Simulation summary

(110) InIrRuHf surface (F-43m); PBEsol; γ_surf: 2.16 J/m2